We ran SevenNet-l3i5 (machine-learned potential) on HfZnAl2 [I4/mmm] and found that its elastic stiffness constant C44 is 40.06 GPa and its ν (Hill average) is 0.348.
We ran LDA on phosphorus(III) chloride [P-1] and found that its bulk modulus is 12 GPa.
We ran r²SCAN+D3(BJ) on La3In2Ga [P-3m1] (uniaxial strain ∥ [11-20]: -0.75%) and found that its volume per atom is 29.0 A^3/atom.
We ran GGA-PBEsol on vacancy-ordered double perovskite caesium hexachloroplumbate(IV) [Fm-3m] and found that its bulk modulus is 11 GPa.
When Al2SbBi [I-42d] is calculated with HSE, the calculated direct band gap is 1.181 eV.
We ran MGGAC on Pb4Zn2S3Se3 [P3m1] and found that its calculated energy gap is 1.08 eV.
We ran HSE on Ga2GeSe [I-42d] and found that its highest phonon frequency at q = 0 for the cell used in the calculation is 297.6 cm^-1.
We ran r²SCAN on ScAuO2 [R-3m] (remark: doubtful: two programs disagree under PBEsol) and found that its effective mass of electrons is 0.63 m_e.
We ran r²SCAN on Au5Cu3 [P4/mmm] (remark: doubtful: two programs disagree under PBEsol) and found that its unit-cell parameter a is 2.869 Å.
When Zn5S2SeTe2 [R3m] (+1% uniaxial strain along [1-100]) is calculated with HSE (remark: without LO-TO splitting), the maximum zone-center phonon frequency (no LO-TO splitting) is 325 cm^-1.
When cubic manganese hexafluorozirconate (+1% (001) biaxial strain) is calculated with GGA-PBEsol, the largest single-site spin moment (m_max) is 4.353 μ_B, the strain energy is 1.899 meV/atom and the mean in-plane stress σ∥ (positive = tensile) is 1.699 GPa.
We ran MGGAC on BeHg4Se5 [I-4] and found that its harmonic mean of the directional hole effective masses is 0.242 m_e.
When black P [Cmce] (-1.5% uniaxial strain along [100]) is calculated with r²SCAN+D3(BJ), the longest center-to-vertex distance in the P coordination polyhedron is 2.249 Å and the avg. transverse strain εT is 0.589 %.
When SrCa3Ag6Ga2 [R3m] is calculated with WC, the density of states within about 0.4 eV of the Fermi energy is 0.493 states/eV per atom.
When Sn2GeSSe5 [P3m1] is calculated with HSE, the calculated direct band gap is 1.001 eV.
When Cu3AsSe4 [P-43m] (at 1.5 GPa) is calculated with r²SCAN, the minimum optical phonon frequency ω_min at the Γ point (imaginary modes negative) is 59.97 cm^-1.
We ran HSE on SnGeSi4 [P3m1] (at 8 gigapascals) and found that its calculated direct band gap is 1.137 eV.
We ran HSE on Na2CaHfTe4 [P2/m] (-2.4% biaxial strain in the (001) plane) (remark: without LO-TO splitting) and found that its maximum zone-center phonon frequency (no LO-TO splitting) is 220 cm^-1.
When HfTi5N6 [P4/mmm] is calculated with GFN1-xTB (tight binding), the volume per atom is 9.3 A^3/atom.
We ran r²SCAN on Pb5ZnSe6 [C2/m] and found that its harmonic mean of the directional hole effective masses is 0.348 m_e.
When Ca4MnFeN4 [Cm] is calculated with MACE-MPA-0 (machine-learned potential) (remark: not the ground state), the enthalpy of formation is -0.80 eV atom⁻¹.
When GaAl6P4As3 [R3m] (-1% (11-20) biaxial strain) is calculated with r²SCAN, the volume per atom is 21.2 A^3/atom.
When Mo6IrPt [Pm-3] is calculated with GGA-PBEsol, the enthalpy of formation is -0.10 eV atom⁻¹.
We ran GGA-PBEsol on Ga4Al2N3P3 [C222] and found that its shear modulus (VRH average) is 64.55 GPa, its VRH Young's modulus is 164.2 GPa, its ν (Hill average) is 0.272, its Vickers hardness (empirical model) is 9.747 GPa, its longitudinal wave speed cL in a polycrystal is 6.952 km s⁻¹ and its shear sound speed (polycrystalline) is 3.891 km s⁻¹.
When fcc platinum (+1.5% (111) biaxial strain) is calculated with HSE, the density of states within about 0.2 eV of the Fermi energy is 1.292 states/eV per atom and the mean Fermi speed is 5.375 10⁵ m/s.
We ran GGA-PBEsol on AuZnGa [P-62m] and found that its enthalpy of formation is -0.16 eV atom⁻¹.
We ran GGA-PBEsol on RhGe2 [I4/mcm] and found that its minimum optical phonon frequency ω_min at the Γ point (imaginary modes negative) is 99.12 cm^-1.
We ran r²SCAN on Tl3In5S4 [P3m1] and found that its enthalpy of formation is -0.42 eV atom⁻¹.
We ran GGA-PBEsol on Cd3ZnSe3Te [Cm] (at 4.5 gigapascals) (remark: without LO-TO splitting) and found that its maximum zone-center phonon frequency (no LO-TO splitting) is 224 cm^-1.
We ran LDA (VWN) on NbFePtPd [I-4m2] and found that its calculated energy gap is 0.00 eV.
When LiBiS2 [R-3m] (-1.5% (0001) biaxial strain) is calculated with r²SCAN, the out-of-plane strain ε⊥ for the (0001) orientation is 1.082 %.
When FeRu3Pt8 [C2/m] is calculated with GGA-PBEsol (remark: not the ground state), the volumetric mass density is 18.51 g/cm^3, the mean NN distance is 2.671 Å, the unit-cell parameter a is 7.688 Å, the lattice constant b is 7.686 Å, the c is 6.138 Å and the angle between the a and c axes of the conventional cell is 108.2 °.